Simulation summary

When (In, Mo) co-doped rutile TiO2 with 2 In and 1 Mo on Ti sites in 16 formula units (lowest-energy configuration found, relaxed to zero stress, space group P1, parent rutile axes with a ≤ b) is calculated with PBEsol on r2SCAN+rVV10 geometries (remark: not checked against measurements; the rutile cell can't hold a distortion that may lower it), the average Born effective charge of Mo along the a axis is 7.27 e, the average Born dynamical charge of Mo along b is 7.15 e, the mean Mo Born charge Z* parallel to the c axis is 8.23 e, the average Born effective charge of O along the a axis is -2.87 e, the average Born dynamical charge of O along b is -2.86 e and the mean O Born charge Z* parallel to the c axis is -3.40 e.